Within DFT (LDA), a sheet of NbMoS2Se2 is found to have a WF of 6.1 eV.

Within MS2, a two-dimensional (2D) nanosheet of WTaS4 is found to have a WF of 6.0 eV.

A two-dimensional (2D) nanosheet of CoNiO4 was studied in DFT-PBE, where its WF equals 7.7 eV.

A two-dimensional (2D) nanosheet of TiPbPBr was studied in DFT-PBEsol, where its WF equals 4.0 eV.

Within r²SCAN+SOC, a two-dimensional (2D) nanosheet of NbMoTe4 is found to have a WF of 5.1 eV.

A sheet of MoReSe4 was studied in DFT-PBEsol, where its WF equals 4.4 eV.

Within optB88-vdW, a two-dimensional (2D) nanosheet of niobium diselenide (ΔL/L0 = +1.5% along the in-plane direction orthogonal to a shortest lattice vector, other dimensions clamped) is found to have a WF of 5.7 eV.

A two-dimensional (2D) nanosheet of HfTaSe2Te2 was studied in DFT-PBE (remark: doubtful), where its WF equals 4.7 eV.

Within DFT-r2SCAN, a sheet of YNbSe6 (remark: doubtful) is found to have a WF of 5.7 eV.

Within DFT-PBE, a two-dimensional (2D) nanosheet of AuC12 (remark: doubtful) is found to have a WF of 4.5 eV.

A two-dimensional (2D) nanosheet of Hf2Se3Te was studied in DFT-PBEsol, where its WF equals 5.0 eV.

A two-dimensional (2D) nanosheet of WReS4 was studied in DFT-PBE, where its WF equals 4.3 eV.

Within DFT-PBE, a two-dimensional (2D) nanosheet of niobium ditelluride is found to have a WF of 4.6 eV.

Within DFT (LDA), a two-dimensional (2D) nanosheet of HfSeTe is found to have a WF of 5.0 eV.

Within DFT-PBE, a two-dimensional (2D) nanosheet of tantalum diselenide is found to have a WF of 4.7 eV.

A two-dimensional (2D) nanosheet of TiMoSe2Te2 was studied in rVV10 (remark: doubtful), where its WF equals 5.0 eV.

A two-dimensional (2D) nanosheet of titanium oxybromide was studied in DFT-PBEsol, where its WF equals 4.8 eV.

A two-dimensional (2D) nanosheet of Mo2ReS5Se (uniaxial Δa/a0 = -1%, with a the shortest lattice vector) was studied in DFT-PBEsol (remark: doubtful), where its WF equals 4.4 eV.

A sheet of TaNbS2Te2 was studied in PW91 (remark: doubtful), where its WF equals 4.9 eV.

A sheet of NbS2 was studied in revPBE, where its WF equals 6.0 eV.

Within PBE+SOC, a two-dimensional (2D) nanosheet of TaWS2Se2 (ΔL/L0 = +1.6% along the in-plane direction orthogonal to a shortest lattice vector, other dimensions clamped) (remark: doubtful) is found to have a WF of 5.5 eV.

Within DFT-PBEsol, a two-dimensional (2D) nanosheet of Hf4S3Te3Se2 (strained -1% along both in-plane axes) is found to have a WF of 5.0 eV.

Within DFT-r2SCAN, a two-dimensional (2D) nanosheet of SnGe2TeS2Se3 (remark: doubtful) is found to have a WF of 5.6 eV.

A two-dimensional (2D) nanosheet of nickel(II) oxide (in the unit cell of SnO) was studied in DFT-PBEsol, where its WF equals 5.0 eV.

Within PBEsol+U, a two-dimensional (2D) nanosheet of CoCrS2I2 (remark: doubtful) is found to have a WF of 5.4 eV.

A two-dimensional (2D) nanosheet of molybdenum ditelluride was studied in DFT-PBEsol, where its WF equals 4.5 eV.

A two-dimensional (2D) nanosheet of NbWS2Se2 (uniaxial Δa/a0 = -0.5%, with a the shortest lattice vector) was studied in DFT-PBE (remark: doubtful), where its WF equals 5.3 eV.

A two-dimensional (2D) nanosheet of TiSSe was studied in optB88-vdW (remark: doubtful), where its WF equals 5.7 eV.

A two-dimensional (2D) nanosheet of NbWTe4 (strained -1.5% along both in-plane axes) was studied in DFT-PBE, where its WF equals 4.9 eV.

A two-dimensional (2D) nanosheet of HfPbSe2Te2 (in the unit cell of HfSnSe2Te2) was studied in DFT-PBE (remark: doubtful), where its WF equals 4.9 eV.

A two-dimensional (2D) nanosheet of iron(II) telluride was studied in DFT-PBE, where its WF equals 4.3 eV.

A two-dimensional (2D) nanosheet of Ti2STe2Se (strained -0.5% along both in-plane axes) was studied in DFT (LDA), where its WF equals 5.2 eV.